Computed values

| crystal | space group | method | result |
|---|---|---|---|
| Lu2Ru3Si5 | P4/mnc | r2SCAN | density 8.48 g/cm³ |
| Zn16NiSc2 | R3m, rhombohedral | r2SCAN | states at the Fermi level 0.37 per eV per atom |